[r2SCAN] YNaP2O7 (P21/m, no. 11): ρ = 2.92 g/cc, E_hull (compound itself excluded from the hull) = 31 meV per atom, cohesive energy = 5.76 eV/atom
[r2SCAN] Ni2CaGe3 (I4/mmm, no. 139): heat of formation = -0.44 eV/atom
[r2SCAN+rVV10] CoCaOS (P63mc, no. 186): shear modulus μ = 38 GPa, Young's modulus = 99 GPa
[r2SCAN+rVV10] MgZn3Te4 (Pmn21): hydrogenic donor binding energy = 24.4 meV, hydrogenic donor radius = 31.5 Å, static dielectric constant for point-charge screening = 9.3
[vdW-DF-cx] Ge2As2Te5 (P-3m1): theoretical E_gap = 0.13 eV
[r2SCAN+U] V2Co2SrO8 (I41/acd, no. 142): K_0 = 93 GPa
[r2SCAN] Cu2Pt3Sm (P6/mmm, no. 191): ρ = 14.13 g/cc, E_hull (compound itself excluded from the hull) = 5 meV per atom, density of states at the Fermi level = 0.47 per eV per atom
[an optimally tuned hybrid (PBE-based, with a spin-orbit correction)] BeCd3O4 (Pmn21, no. 31): excess of the minimum direct energy gap over E_g as predicted by the optimally tuned hybrid = 0.00 eV
[r2SCAN+rVV10, against HSE06's band edges] CuAu-ordered InGaSb2 (P-4m2), interstitial C: donor ionization energy ΔE_D from the conduction band edge = 0.07 eV, ionisation energy of the defect's deepest level with respect to the closer band edge = 0.07 eV
[RPBE] FeMn (Pmma, no. 51), (100) slab, slab: large (remark: relaxed again to a b axis 7% shorter than its try's): E_ad of N using RPBE = -1.00 eV, E_ad of O using RPBE = -1.05 eV, ΔE_N* − ΔE_O* (RPBE) = 0.051 eV
[r2SCAN] RuNiLaSrO6 (Pc, no. 7): theoretical E_g^dir = 1.35 eV
[r2SCAN+U] CrCsF4 (P-62m, no. 189): ρ = 4.19 g/cc, E_hull (compound itself excluded from the hull) = -23 meV per atom
[r2SCAN+rVV10] Mg2HgTe3 (Imm2): cell volume per atom = 33.8 Å^3/atom
[r2SCAN] Sc4ZrN4 (R-3m): heat of formation = -1.90 eV/atom
[HSE06] BiInO3 (Pna21): theoretical E_g^dir = 4.26 eV
[r2SCAN+rVV10] PbMgCa (Pnma, no. 62): K_0 = 42 GPa
[PBEsol] Ti3SbH (Pm-3m): K_0 = 141 GPa
[PBEsol] ScFeSi (Pnma): ρ = 5.02 g/cc, E_hull (compound itself excluded from the hull) = 0 meV per atom, density of states at the Fermi level = 1.09 per eV per atom
[r2SCAN] Mn3Sc2Si (P63/mmc, no. 194): theoretical E_gap = 0.00 eV
[derived from HSE06, and from the study of doping limits (r2SCAN, against HSE06's band edges)] K2P3 (Fddd, no. 70): width of the Fermi-level window between the doping limits = 2.27 eV
[r2SCAN] Ga24RhCo11 (I4/mmm, no. 139): heat of formation = -0.23 eV/atom
[r2SCAN] La3Pd2Al9 (Immm), neutral Pd vacancy, Pd-rich: defect formation energy = 2.60 eV
[r2SCAN, against HSE06's band edges] Hf3GeO8 (I-42m, no. 121), carbon in an interstitial position: donor ionization energy ΔE_D from the conduction band edge = 2.86 eV, acceptor CTL w.r.t. VBM = 3.53 eV, ionisation energy of the defect's deepest level with respect to the closer band edge = 2.86 eV
[r2SCAN] GaTa4C2 (Cmcm, no. 63), hydrogen in an interstitial position: E_bind (single H interstitial) = -0.10 eV, change in cell volume induced by one extra hydrogen atom = 2.0 Å³, difference in total cell magnetic moment (with minus without one interstitial H atom) = 0.00 Bohr magnetons